DFT results

1. an O vacancy near the interface of amorphous Al2O3 on monolayer MoS2, 1.5 Å into the amorphous Al2O3 from interface 1, at a site bonded to 3 Al: HSE06+D3(BJ) (remark: one site in one model; a charge may be bound only by the small cell) total spin magnetic moment (q = +1) 1 Bohr magnetons, d_min(Al–Al) across the vacancy, q = +1 3.17 Å, largest Hirshfeld-projected spin on any one atom, an Al atom, charge state +1 0.38 Bohr magnetons